Computed values

PBE run on wurtzite indium phosphide finished: elastic-constant Debye temperature TD = 289.3 K [experimental value: InP (zincblende, F-43m): Debye temperature 420 K (273 K, calorimetric)]